Crystal	Symmetry	Case	Functional	Remark	Result
niobium phosphide	#109	(001) biaxial strain, ε = -3%	optB88-vdW	-	minimum optical phonon frequency ω_min at the Γ point (imaginary modes negative) 177.4 cm-1
HfO₁₀Zr₄	#87	(100) biaxial strain, ε = +1.5%	PBE	-	minimum optical phonon frequency ω_min at the Γ point (imaginary modes negative) 63.91 cm-1
O₆Pb₂SnTi	#38	-	PBE	-	minimum optical phonon frequency ω_min at the Γ point (imaginary modes negative) 32.75 cm-1; mean electronic dielectric constant ε∞ 6.195
tantalum phosphide	#187	-	PBE	-	minimum optical phonon frequency ω_min at the Γ point (imaginary modes negative) 330.3 cm-1
zinc-blende cadmium selenide	-	(001) biaxial strain, ε = +1%	MACE-MPA-0 (machine-learned potential)	-	minimum optical phonon frequency ω_min at the Γ point (imaginary modes negative) 142.9 cm-1
Ca₂F₆Sr	#139	+2% biaxial strain in (001), no Poisson relaxation	r2SCAN+D3(BJ)	-	minimum optical phonon frequency ω_min at the Γ point (imaginary modes negative) 97.54 cm-1; mean electronic dielectric constant ε∞ 2.164; long-wavelength index of refraction (isotropic average) 1.471; birefringence (ne − no) -0.005
CuGaSSe	#9	-	PBE	-	minimum optical phonon frequency ω_min at the Γ point (imaginary modes negative) 70.37 cm-1
IPTi	#156	-	PBE+D3(BJ)	-	minimum optical phonon frequency ω_min at the Γ point (imaginary modes negative) 115.0 cm-1
GeLa₂	#194	-	PBE	-	minimum optical phonon frequency ω_min at the Γ point (imaginary modes negative) 49.59 cm-1
S₄SnTi	#156	-	MACE-MPA-0+D3(BJ) (machine-learned potential)	-	minimum optical phonon frequency ω_min at the Γ point (imaginary modes negative) 32.37 cm-1
GeTe	-	sheet, -1% biaxial strain in its plane	r2SCAN	-	minimum optical phonon frequency ω_min at the Γ point (imaginary modes negative) 62.99 cm-1
C₃Ta₂Zr	#164	+2.4% uniaxial deformation along [0001]	PBEsol	-	minimum optical phonon frequency ω_min at the Γ point (imaginary modes negative) 96.99 cm-1
Zn2SeTe	P3m1	-	PBE	-	minimum optical phonon frequency ω_min at the Γ point (imaginary modes negative) 44.32 cm-1
WO3	P-421m	+0.5% uniaxial strain along [110]	r2SCAN	-	minimum optical phonon frequency ω_min at the Γ point (imaginary modes negative) -49.06 cm-1
CaO₂TeTi	#156	shear strain of +4.5% between the [0001] and [11̄00] directions	PBE	-	minimum optical phonon frequency ω_min at the Γ point (imaginary modes negative) 94.43 cm-1
Si₄TiW₂Zr	#25	-	SevenNet-l3i5 (machine-learned potential)	-	minimum optical phonon frequency ω_min at the Γ point (imaginary modes negative) 56.54 cm-1
wurtzite cadmium(II) oxide	-	+2% biaxial strain in (0001), no Poisson relaxation	PBEsol	-	minimum optical phonon frequency ω_min at the Γ point (imaginary modes negative) 60.03 cm-1
InSb₃Se₂Te₄	#8	-	PET-OMat-S+D3(BJ) (machine-learned potential)	-	minimum optical phonon frequency ω_min at the Γ point (imaginary modes negative) 21.72 cm-1
HfO₄Sn	#65	+1.2% uniaxial deformation along [100]	PBEsol	-	minimum optical phonon frequency ω_min at the Γ point (imaginary modes negative) 117.8 cm-1
O₄SnZr	#65	(010) biaxial strain, ε = -1%	rigid-ion Morse (force field)	-	minimum optical phonon frequency ω_min at the Γ point (imaginary modes negative) 145.7 cm-1
NbSi₂Ti	#47	-	PBE	-	minimum optical phonon frequency ω_min at the Γ point (imaginary modes negative) -69.87 cm-1
TiTe2	-	sheet	r2SCAN+D3(BJ)	-	minimum optical phonon frequency ω_min at the Γ point (imaginary modes negative) 98.49 cm-1
As₂Ga₄P₃Sb	#8	-	PET-OMAD-S (machine-learned potential)	-	minimum optical phonon frequency ω_min at the Γ point (imaginary modes negative) 37.35 cm-1
InZn	#187	-	CHGNet 0.3.0 (machine-learned potential)	-	minimum optical phonon frequency ω_min at the Γ point (imaginary modes negative) 43.59 cm-1
BeN₂Ti	#187	-	LDA	doubtful	minimum optical phonon frequency ω_min at the Γ point (imaginary modes negative) -445.4 cm-1
Sn3S2Se4	R3	-	PET-MAD-S 1.6+D3(BJ) (machine-learned potential)	-	minimum optical phonon frequency ω_min at the Γ point (imaginary modes negative) 64.28 cm-1
PtS₇SeSn₃	#160	-0.5% uniaxial deformation along [0001]	PBEsol	-	minimum optical phonon frequency ω_min at the Γ point (imaginary modes negative) 62.09 cm-1
CaHf₂O₇Sr₂	#107	-	SevenNet-0 (machine-learned potential)	-	minimum optical phonon frequency ω_min at the Γ point (imaginary modes negative) -116.4 cm-1
Hf3Sn3N8	P-6	-	r2SCAN	-	minimum optical phonon frequency ω_min at the Γ point (imaginary modes negative) 53.43 cm-1
double perovskite Ba₂CaO₆Te	-	P = 6 GPa	PBE	-	minimum optical phonon frequency ω_min at the Γ point (imaginary modes negative) -53.05 cm-1; mean electronic dielectric constant ε∞ 3.990
GaInO₆Sc₂	#187	-	MACE-MPA-0 (machine-learned potential)	-	minimum optical phonon frequency ω_min at the Γ point (imaginary modes negative) -123.8 cm-1
zinc-blende aluminium phosphide	-	(001) biaxial strain, ε = -1.6%	PBE	-	minimum optical phonon frequency ω_min at the Γ point (imaginary modes negative) 434.4 cm-1